Computed values

CdZnSiGeAs4 [I-4] was studied in GGA-PBEsol, where its hole mass (harmonic mean over directions) equals 0.083 m_e, its shear modulus (Hill average) equals 35.21 GPa, its Young's modulus (Hill average) equals 89.90 GPa, its elastic constant C11 equals 100.7 GPa, its elastic constant C12 equals 50.22 GPa and its elastic constant C13 equals 52.03 GPa. Li2Ga2SeTe3 [C2] was studied in r²SCAN, where its hole mass (harmonic mean over directions) equals 0.399 m_e, its shear modulus (Hill average) equals 15.66 GPa, its Young's modulus (Hill average) equals 40.43 GPa, its highest zone-centre vibration of the computed cell equals 334.3 cm⁻¹, its Poisson's ratio (Hill average) equals 0.291 and its longitudinal speed of sound in a polycrystal equals 3.426 km/s. Within r2SCAN+rVV10, ZnCd4S4Te [No. 44] (remark: doubtful) is found to have a hole mass (harmonic mean over directions) of 0.538 m_e. Li2Na2KRb3Te4 [No. 42] was studied in GGA-PBEsol (remark: doubtful), where its hole mass (harmonic mean over directions) equals 0.890 m_e. Bi2Sr2O4BrCl [No. 6] was studied in r²SCAN, where its hole mass (harmonic mean over directions) equals 1.514 m_e. Hf5SSe9 [Cm] was studied in rev-vdW-DF2, where its hole mass (harmonic mean over directions) equals 0.297 m_e. InAlSi2S6 [No. 149] was studied in r2SCAN+D3(BJ), where its hole mass (harmonic mean over directions) equals 1.855 m_e, its shear modulus (Hill average) equals 21.87 GPa, its Young's modulus (Hill average) equals 55.38 GPa, its energy of mixing from InSiS3 and AlSiS3 in the P-31m structure equals 9.077 meV/atom and its Poisson's ratio (Hill average) equals 0.266. Within mTASK, Zn2CdSTeSe [No. 8] is found to have a hole mass (harmonic mean over directions) of 0.344 m_e. Within GGA-PBEsol, BiAcKCsTe4 [No. 10] is found to have a hole mass (harmonic mean over directions) of 0.480 m_e, a shear modulus (Hill average) of 12.93 GPa, a Young's modulus (Hill average) of 33.26 GPa, an energy of mixing from K2AcBiTe4 and Cs2AcBiTe4 in the P2/m structure of 22.17 meV/atom, a Poisson's ratio (Hill average) of 0.286 and a longitudinal speed of sound in a polycrystal of 2.758 km/s. gallium niobate [No. 12] was studied in r²SCAN (remark: doubtful), where its hole mass (harmonic mean over directions) equals 2.308 m_e. Within EV93, a two-dimensional structure of MgTeMoO6 [No. 18] (layer count 1) is found to have a hole mass (harmonic mean over directions) of 2.737 m_e. GaS2 [No. 2] was studied in rVV10 (remark: doubtful: it relaxed to a cell whose proportions differ from the given one's by over 8%), where its hole mass (harmonic mean over directions) equals 1.547 m_e. Within r2SCAN+rVV10, a two-dimensional structure of Pt2Sn3S10 [No. 12] (layer count 1) is found to have a hole mass (harmonic mean over directions) of 0.575 m_e. Within r²SCAN, Sn4La2NaKO12 [No. 139] (remark: doubtful) is found to have a hole mass (harmonic mean over directions) of 1.959 m_e. A sheet of ScSe2 [P-1] (2 layers) was studied in r2SCAN+D3(BJ), where its hole mass (harmonic mean over directions) equals 1.251 m_e. PtHfS3Se [No. 6] was studied in r2SCAN+D3(BJ) (remark: doubtful), where its hole mass (harmonic mean over directions) equals 1.057 m_e. A two-dimensional structure of InSb3S6 [No. 36] (layer count 1) was studied in TASK, where its hole mass (harmonic mean over directions) equals 1.316 m_e. Within r2SCAN+SOC, Sn2SrSe3 [No. 26] is found to have a hole mass (harmonic mean over directions) of 0.368 m_e. Within GGA-PBEsol, ZrSr3Ba3O8 [No. 12] is found to have a hole mass (harmonic mean over directions) of 0.865 m_e, a shear modulus (Hill average) of 48.05 GPa, a Young's modulus (Hill average) of 121.6 GPa, a Poisson's ratio (Hill average) of 0.265, a longitudinal speed of sound in a polycrystal of 5.340 km/s and a transverse speed of sound in a polycrystal of 3.018 km/s. Within r²SCAN, HgCd2MgSeTe3 [No. 1] is found to have a hole mass (harmonic mean over directions) of 0.247 m_e and an energy of mixing from MgCd3SeTe3 and MgHg3SeTe3 in the Cm structure of -1.095 meV/atom. Within GGA-PBEsol, Cu2CdSiS4 [I-42m] is found to have a hole mass (harmonic mean over directions) of 0.491 m_e, a shear modulus (Hill average) of 30.98 GPa, a Young's modulus (Hill average) of 82.95 GPa, an elastic constant C11 of 115.0 GPa and an elastic constant C12 of 77.51 GPa. In3Al2AgSe8 [No. 81] was studied in r²SCAN, where its hole mass (harmonic mean over directions) equals 0.952 m_e, its shear modulus (Hill average) equals 16.66 GPa, its Young's modulus (Hill average) equals 42.83 GPa, its energy of mixing from AgIn5Se8 and AgAl5Se8 in the P-42m structure equals -3.836 meV/atom, its Poisson's ratio (Hill average) equals 0.286 and its longitudinal speed of sound in a polycrystal equals 3.351 km/s. Sc3Bi2LaO9 [No. 8] was studied in GGA-PBEsol, where its hole mass (harmonic mean over directions) equals 1.181 m_e. Within GGA-PBEsol, Sc2Se2Te [No. 71] is found to have a hole mass (harmonic mean over directions) of 0.212 m_e, a shear modulus (Hill average) of 30.00 GPa, a Young's modulus (Hill average) of 73.73 GPa, a Poisson's ratio (Hill average) of 0.229 and a longitudinal speed of sound in a polycrystal of 4.202 km/s. Within r2SCAN+D3(BJ), MoSeTe [No. 58] is found to have a hole mass (harmonic mean over directions) of 1.168 m_e. InScSi2O7 [No. 74] was studied in vdW-DF, where its hole mass (harmonic mean over directions) equals 1.141 m_e. PtSn2S6 [No. 12] was studied in rev-vdW-DF2, where its hole mass (harmonic mean over directions) equals 0.768 m_e, its shear modulus (Hill average) equals 26.81 GPa, its Young's modulus (Hill average) equals 66.01 GPa and its Poisson's ratio (Hill average) equals 0.231. AgCs3O [No. 194] was studied in vdW-DF-cx (remark: doubtful), where its hole mass (harmonic mean over directions) equals 7.833 m_e. Within GGA-PBEsol, HgCaI2 [No. 166] (remark: doubtful: it relaxed to a cell whose proportions differ from the given one's by over 8%) is found to have a hole mass (harmonic mean over directions) of 0.535 m_e, a shear modulus (Hill average) of 5.06 GPa, a Young's modulus (Hill average) of 12.59 GPa, an elastic constant C11 of 20.65 GPa and an elastic constant C12 of 5.14 GPa. Al2Mg2S2Se3 [No. 164] was studied in rMGGAC, where its hole mass (harmonic mean over directions) equals 0.643 m_e. PbLi2GeS3Se [No. 8] was studied in GGA-PBEsol (remark: doubtful), where its hole mass (harmonic mean over directions) equals 0.698 m_e. Within rVV10, ScLiI4 [No. 12] (remark: doubtful) is found to have a hole mass (harmonic mean over directions) of 0.684 m_e.